First-principles data

With CCSD(T)//PBE0-D3(BJ), we obtain for the gas-phase reaction La(OtBu)3 + H2O → La(OH)(OtBu)2 + tBuOH (remark: not checked against measurements) a reaction enthalpy change, ΔH_rxn (298 K) of 14.0 kJ/mol.
With r2SCAN-D4//ωB97X-D3(BJ), we obtain for the protonolysis reaction SiH3CH3(g) + HCl(g) → SiH3Cl(g) + CH4(g) an enthalpy change from reactants to products at 298 K of -93.8 kJ/mol.
With CCSD(T)//PBE0-D3(BJ), we obtain for the gas-phase reaction BBr3 + H2S → BBr2(SH) + HBr (remark: not checked against measurements) a reaction enthalpy change, ΔH_rxn (298 K) of -5.6 kJ/mol.
Calculations on the gas-phase reaction Ti(N(CH3)2)3Cp → Ti(CH3NCH2)(N(CH3)2)Cp + HN(CH3)2 with rev-vdW-DF2//PBE0-D3(BJ) (remark: not checked against measurements) yield a molar enthalpy of reaction at 298 K of 159.6 kJ/mol.